compound & space group & case & functional & remark & calculated smallest direct gap [eV] & expt. \\
\hline
trigonal tellurium & - & - & LDA (VWN) & doubtful: the gap is so narrow that the bands may be crossed or inverted & 0.143 & band gap = 0.33 eV (0 K, direct) \\
rubidium hexafluoroarsenate(V) (RbAsF6) & R-3 & cell parameters taken from KAsF6 & PBE0 & - & 8.204 & - \\